Computed values

B3 LiCl was studied in DFT-r2SCAN, where its magnetic moment equals 0.00 μ_B/atom. Nb₂PbO₆ (space group P3̄1c) was studied in DFT-r2SCAN, where its magnetic moment equals 0.00 μ_B/atom.